Simulation summary

When Gd1 Pd1 Sn1 (#189) is calculated with HSE06 hybrid DFT, the formation energy per atom is -1.1 eV per atom.
We ran PET-MAD-S 1.6+D3(BJ) (machine-learned potential) on F3 Rn1 (#14) and found that its lowest ω_opt(Γ) (< 0 if imaginary) is 28.62 cm⁻¹.
We ran vdW-DF2 on Pt1 Se2 (#166) and found that its formation energy per atom is -0.3 eV per atom.
We ran r2SCAN meta-GGA on LuNi2 Laves phase (same cell size and shape as PuNi2) and found that its calculated energy gap is 0.0 eV.
When Ag2 Cs2 Se4 Zr1 (#1) is calculated with PET-MAD-S 1.6+D3(BJ) (machine-learned potential), the shear modulus (VRH average) is 9.57 GPa, the Hill Young's modulus E_H is 24.62 GPa, the highest zone-center phonon frequency of the computed cell is 301.8 cm⁻¹, the energy per atom referenced to the C222-ordered phase with 100% unlike pairs is 110.0 meV atom⁻¹, the ν_H is 0.286 and the longitudinal acoustic velocity (polycrystalline average) is 2.471 km/s.
We ran DFT-LDA on Al1 Co3 Sc2 (#194) (same cell size and shape as Sc2Co3In) and found that its calculated energy gap is 0.0 eV.
We ran mBEEF on famatinite (Cu3SbS4) and found that its density of states N(E) averaged over approximately E_F ± 0.2 eV is 0.154 states/eV per atom.
We ran HSE12s on F1 Ge1 H3 (#14) and found that its calculated energy gap is 7.2 eV.
When Ag2 Au1 Sb4 (#12) is calculated with DFT (PBEsol), the average volume per atom is 24 Å^3/atom.
When HfFe4Al8 (I4/mmm) is calculated with r2SCAN meta-GGA (remark: doubtful), the average volume per atom is 14 Å^3/atom.
When hexagonal ZrO (+1% biaxial strain parallel to (0001)) is calculated with PET-MAD-S 1.6 (machine-learned potential), the E_strain is 2.855 meV atom⁻¹ and the mean in-plane normal stress in the tension-positive convention is 3.495 GPa.
We ran PET-OMat-S (machine-learned potential) on Ag3 Cu2 Mn3 (#71) and found that its shear modulus (VRH average) is 36.56 GPa, its Hill Young's modulus E_H is 97.74 GPa, its ν_H is 0.337, its longitudinal acoustic velocity (polycrystalline average) is 4.208 km/s, its transverse wave speed c_T in a polycrystalline solid is 2.088 km/s and its Debye temperature (elastic) is 281.4 K.
When Li3 O4 Rh1 (#139) is calculated with MACE-MPA-0 (machine-learned potential) (remark: without LO-TO splitting), the highest-frequency Γ mode without LO–TO splitting is 724 cm⁻¹.
We ran r2SCAN+D4 on C10H12As2O4 (#2) (remark: doubtful: it includes the strain energy of another functional's geometry) and found that its formation energy per atom is -0.2 eV per atom.
When Pt3 Rh3 Ti2 (#166) is calculated with r2SCAN meta-GGA, the ρ is 14.18 g/cm³, the average nearest-neighbor distance is 2.736 Å, the lattice parameter along the a axis is 5.474 Å, the c lattice constant is 13.40 Å and the ⟨d_NN⟩ (Pt site, 12-fold coordination) is 2.737 Å.
When Pd7 Sn3 (#12) is calculated with r2SCAN meta-GGA, the lattice parameter along the a axis is 14.41 Å, the lattice parameter b is 4.141 Å, the c lattice constant is 5.692 Å, the ρ is 11.07 g/cm³, the average nearest-neighbor distance is 2.705 Å and the conventional unit-cell parameter β is 103.6 °.
We ran rVV10 on Hf2 Re1 S3 Se3 (#8) and found that its density of states N(E) averaged over approximately E_F ± 0.2 eV is 0.246 states/eV per atom.
We ran DFT (PBEsol) on Co2 Ta1 (#227) (pressurized to 3 GPa) and found that its lattice parameter along the a axis is 6.619 Å, its ρ is 13.69 g/cm³, its average nearest-neighbor distance is 2.475 Å, its shortest Ta–neighbor distance in the first coordination shell is 2.744 Å, its distance from tantalum to the furthest atom in its first coordination sphere is 2.866 Å and its relative change in volume ΔV/V_0 is -1.073 %. In the lab, Co2 Ta1 (C15, Fd-3m) at ambient pressure shows a = 6.761 Å (298 K). In the lab, Co2 Ta1 (α, MgZn2 type, P63/mmc) at ambient pressure shows a density of 12.73 g/cm³ (X-ray density, X-ray diffraction).
We ran DFT (PBEsol) on Ag1 Co1 Cu1 Ti1 (#47) and found that its ρ is 8.715 g/cm³, its average nearest-neighbor distance is 2.498 Å, its lattice parameter along the a axis is 3.223 Å, its lattice parameter b is 3.818 Å, its c lattice constant is 4.307 Å and its ⟨d_NN⟩ (Ag site, 12-fold coordination) is 2.689 Å.
When Mo1 Pt3 (#221) (-1.5% biaxial strain parallel to (001)) is calculated with AM05, the density of states N(E) averaged over approximately E_F ± 0.2 eV is 1.490 states/eV per atom and the maximum site-projected spin moment is 0.000 μB.
We ran HSE06+D3 on C3H9ClPb (P21/m) (at 4 GPa) and found that its calculated energy gap is 5.3 eV.
We ran SevenNet-l3i5 (machine-learned potential) on As1 In6 N1 P4 (#156) and found that its C44 is 28.03 GPa, its ν_H is 0.287, its Vickers hardness (empirical model) is 4.621 GPa, its longitudinal acoustic velocity (polycrystalline average) is 4.528 km/s, its transverse wave speed c_T in a polycrystalline solid is 2.476 km/s and its Debye temperature (elastic) is 281.1 K.
We ran DFT-LDA on F3 P1 (#173) and found that its average electron effective mass is 2.15 m0.
When B1 Sb2 Ti2 Zr4 (#38) (-1% biaxial strain parallel to (100)) is calculated with r2SCAN meta-GGA, the lattice parameter along the a axis is 3.791 Å, the lattice parameter b is 12.55 Å, the c lattice constant is 7.235 Å, the ρ is 6.899 g/cm³, the average nearest-neighbor distance is 2.668 Å and the shortest Zr–neighbor distance in the first coordination shell is 2.555 Å.